## Zr in place of one Mo atom 1.7 Å below the Si-terminated hexagonal MoSi2(10-11) surface
RPBE on rescaled rev-vdW-DF2 geometries results
remark: the same calculation in rev-vdW-DF2 missed its lab check on pure metals
substitutional formation energy E_form (Zr supplied by solid zirconium, Mo removed to solid molybdenum): -0.49 eV
segregation energy ΔE_seg referenced to a like site 4.6 Å beneath the surface (negative values favour this site): -0.74 eV

## Ni-for-W substitution in amorphous Ni55W45, mean over sites
PBEsol on r2SCAN geometries results
remark: not checked against measurements; a learned potential made the glass; only 1 site gave a value
formation energy of the substitutional atom, bulk Ni and W references: 0.25 eV

## single Mg-for-Co substitution 3.8 Å under the mixed Co–Si termination of CoSi2(110)
BEEF-vdW on rescaled rev-vdW-DF2 geometries results
remark: the same calculation in rev-vdW-DF2 missed its lab check on pure metals
substitution energy of Mg for Co relative to solid Mg and ferromagnetic bulk Co: 3.12 eV

## Ti in place of one Ta atom 0.9 Å below the N-terminated ε-TaN(10-11) surface
r2SCAN+rVV10 on rescaled rev-vdW-DF2 geometries results
remark: the same calculation in rev-vdW-DF2 missed its lab check on pure metals
substitutional formation energy E_form (Ti supplied by solid titanium, Ta removed to solid tantalum): -0.81 eV
segregation energy ΔE_seg referenced to a like site 3.3 Å beneath the surface (negative values favour this site): -0.06 eV

## single Mg-for-Si substitution 5.0 Å under the mixed Si–Ti termination of TiSi(210), axes b < c < a
rev-vdW-DF2 results
remark: this method missed its lab check on pure metals
substitutional formation energy E_form (Mg supplied by solid magnesium, Si removed to solid silicon): 2.65 eV

## Sb in place of one Al atom in the top plane of the Al-terminated NiAl(100) surface
BEEF-vdW on rescaled rev-vdW-DF2 geometries results
remark: the same calculation in rev-vdW-DF2 missed its lab check on pure metals; the clean slab may be magnetic; run without spin, though it may be magnetic; metastable, as the impurity lies lower away from the site
E_subst for Sb replacing Al, with μ(Sb) = E(SbH3, gas) − (3/2)E(H2, gas) and μ(Al) = E(solid Al) per atom: -1.59 eV

## Li-for-Nb substitution in amorphous Ni60Nb40, mean over sites
DFT-r2SCAN results
remark: not checked against measurements; a learned potential made the glass; only 2 sites gave a value
formation energy of the substitutional atom, bulk Li and Nb references: 0.88 eV

## Sn-for-Ir substitution in amorphous Ir45Ta55, mean over sites
DFT-r2SCAN results
remark: not checked against measurements; a learned potential made the glass; only 2 sites gave a value
formation energy of the substitutional atom, bulk Sn and Ir references: 1.41 eV

## Mo(100) with one Mo atom 4.6 Å below the surface replaced by Rh
BEEF-vdW on rescaled rev-vdW-DF2 geometries results
remark: the same calculation in rev-vdW-DF2 missed its lab check on pure metals
substitutional formation energy E_form (Rh supplied by solid rhodium, Mo removed to solid molybdenum): 0.36 eV

## Sc in place of one Ni atom 2.0 Å below the ferromagnetic Ni(111) surface
rev-vdW-DF2 results
remark: this method missed its lab check on pure metals
substitution energy of Sc for Ni relative to solid Sc and ferromagnetic bulk Ni: -1.31 eV
segregation energy ΔE_seg referenced to a like site 4.0 Å beneath the surface (negative values favour this site): -0.28 eV

## Nb_Ti defect at a depth of 4.2 Å in Si-terminated C49-TiSi2(021), axes a < c < b
BEEF-vdW on rescaled rev-vdW-DF2 geometries results
remark: the same calculation in rev-vdW-DF2 missed its lab check on pure metals; the real surface would probably be partly covered by its own adatoms
substitutional formation energy E_form (Nb supplied by solid niobium, Ti removed to solid titanium): 0.19 eV
segregation energy ΔE_seg referenced to a like site 4.5 Å beneath the surface (negative values favour this site): -0.07 eV

## single Zr_Si defect 5.1 Å beneath the Si-terminated PtSi(011) surface, axes b < a < c
r2SCAN+rVV10 on rescaled rev-vdW-DF2 geometries results
remark: the same calculation in rev-vdW-DF2 missed its lab check on pure metals
substitutional formation energy E_form (Zr supplied by solid zirconium, Si removed to solid silicon): 0.28 eV

## Si/Ti-terminated Ti5Si3(0001) with one Ti atom 5.1 Å below the surface replaced by As, As relaxes off the site
BEEF-vdW on rescaled rev-vdW-DF2 geometries results
remark: the same calculation in rev-vdW-DF2 missed its lab check on pure metals
E_subst for As replacing Ti, with μ(As) = E(AsH3, gas) − (3/2)E(H2, gas) and μ(Ti) = E(solid Ti) per atom: 1.27 eV

## Sc in place of one Rh atom 1.8 Å below the Rh(100) surface
rev-vdW-DF2 results
remark: this method missed its lab check on pure metals
substitutional formation energy E_form (Sc supplied by solid scandium, Rh removed to solid rhodium): -2.27 eV
segregation energy ΔE_seg referenced to a like site 3.7 Å beneath the surface (negative values favour this site): -0.34 eV

## single Ni_N substitutional defect in the first atomic layer of TiN(100), Ni relaxes off the site
rev-vdW-DF2 results
remark: this method missed its lab check on pure metals
substitution energy (Ni taken from ferromagnetic solid Ni, N returned to gaseous NH3 minus 3/2 H2): 2.68 eV
segregation energy ΔE_seg referenced to a like site 4.3 Å beneath the surface (negative values favour this site): -1.88 eV

## Ag on Ta's site in amorphous Ta39Al14N47, mean over sites
DFT-r2SCAN results
remark: not checked against measurements; a learned potential made the glass
formation energy of the substitutional atom, bulk Ag and Ta references: 2.67 eV

## Ir in place of one Ru atom 2.3 Å below the Ru(10-11) surface
RPBE on rescaled rev-vdW-DF2 geometries results
remark: the same calculation in rev-vdW-DF2 missed its lab check on pure metals
substitutional formation energy E_form (Ir supplied by solid iridium, Ru removed to solid ruthenium): -0.10 eV
segregation energy ΔE_seg referenced to a like site 4.4 Å beneath the surface (negative values favour this site): 0.13 eV

## Rh substituting for one Pd atom in the first layer of the Pd(111) surface
rev-vdW-DF2 results
remark: this method missed its lab check on pure metals
substitutional formation energy E_form (Rh supplied by solid rhodium, Pd removed to solid palladium): 0.58 eV
segregation energy ΔE_seg referenced to a like site 4.5 Å beneath the surface (negative values favour this site): 0.32 eV

## Mg in place of one Si atom 3.3 Å below the Ni/Si-terminated NiSi(010) surface, axes b < a < c
r2SCAN+rVV10 on rescaled rev-vdW-DF2 geometries results
remark: the same calculation in rev-vdW-DF2 missed its lab check on pure metals
substitutional formation energy E_form (Mg supplied by solid magnesium, Si removed to solid silicon): 0.64 eV
segregation energy ΔE_seg referenced to a like site 5.0 Å beneath the surface (negative values favour this site): -0.19 eV

## Nb in place of one Co atom 4.0 Å below the ferromagnetic Co(0001) surface
RPBE on rescaled rev-vdW-DF2 geometries results
remark: the same calculation in rev-vdW-DF2 missed its lab check on pure metals
substitution energy of Nb for Co relative to solid Nb and ferromagnetic bulk Co: 0.25 eV

## V-for-Ru substitution in amorphous Ru46W28N26, mean over sites
PBEsol on r2SCAN geometries results
remark: not checked against measurements; a learned potential made the glass; only 2 sites gave a value
formation energy of the substitutional atom, bulk V and Ru references: -1.33 eV

## Si on W's site in amorphous W39Si23N38, mean over sites
DFT-r2SCAN results
remark: not checked against measurements; a learned potential made the glass
formation energy of the substitutional atom, bulk Si and W references: 0.27 eV

## Y-for-Zr substitution in amorphous ZrB2, mean over sites
PBEsol on r2SCAN geometries results
remark: not checked against measurements; a learned potential made the glass
formation energy of the substitutional atom, bulk Y and Zr references: 0.76 eV

## Ir occupying a single Al vacancy 5.5 Å below the γ-TiAl(110) surface with Al termination, indices of the four-atom cell
rev-vdW-DF2 results
remark: this method missed its lab check on pure metals
substitutional formation energy E_form (Ir supplied by solid iridium, Al removed to solid aluminum): -1.00 eV